Computed values

formula; case; functional; remark; Arrhenius E_a for molecular desorption at 250 °C [eV]; log10 of the frequency factor for molecular desorption in s⁻¹ at 250 °C; lg(k_des/s⁻¹), molecular desorption, T = 150 °C; lg(k_des/s⁻¹), molecular desorption, T = 250 °C; lg(k_des/s⁻¹), molecular desorption, T = 350 °C
methylated amorphous SiO2 (a model of SiOCH), with 2.8 Si-CH3 and 1.4 OH per nm²; "RuO4 adsorbed on a full inhibitor layer of butylphosphonic acid (bound by BuPO3H2 + OH* → PC4H10O3* + H2O; 0.7 per nm²), 1.45 nm² cell"; transition-state theory on r2SCAN+rVV10; "not checked against measurements; one patch of a glass that a learned potential made; the slab may have a lower form; with estimated vibrations"; 0.31; 15.4; 11.6; 12.4; 12.8